First-principles data

* orthorhombic CdSiN₂ (Pna2₁): HSE electron Fermi-surface complexity factor calculated with the HSE06 hybrid functional 1, effective mass m* of electrons along the axis of smallest mass from the HSE06 hybrid functional 0.31 m_0, HSE06 electron effective mass along the heaviest direction 0.40 m_0, min[E_CB2(k) − E_CB1(k)] for k near the CBM (HSE06) 2.6 eV, assured electron Fermi-surface complexity factor N_v*K* at the HSE06 level 1, assured HSE06 electron DOS effective mass 0.34 m_0